First-principles data

Within DFT-r2SCAN, DyMg2Rh3 [P4/mmm, no. 123] is found to have a formation energy of -0.64 eV per atom. Within DFT-r2SCAN, Bi2Mg4O9 [P-3c1] is found to have a formation energy of -2.04 eV per atom. Li2BiSbSe2S2 [R-3m, no. 166] was studied in r2SCAN+rVV10, where its formation energy equals -0.79 eV per atom. Within DFT-r2SCAN, Mo3SiC [Cmcm, no. 63] is found to have a formation energy of -0.20 eV per atom.